First-principles data

## outward migration of carbon at Ru(10-11), carbon at 1.5 atoms/nm², resurfacing from the most favorable site at most 2.15 Å deep to the most favorable surface site
RPBE on rescaled rev-vdW-DF2 geometries results
remark: the same calculation in rev-vdW-DF2 missed its lab check
overall barrier height excluding zero-point energy: 0.01 eV

## migration of the F atom from a deeper site toward the Si-terminated (110) surface of Mo3Si, adsorbate density 10.3 F nm⁻² (7/cell), subsurface-to-surface path of the weakest-bound atom between its lowest-energy sites, initial depth up to 2.15 Å, remaining adsorbates on the surface
RPBE on rescaled rev-vdW-DF2 geometries results
remark: not checked against measurements; the saddle leads to a state with another adatom moved
overall barrier height excluding zero-point energy: 0.23 eV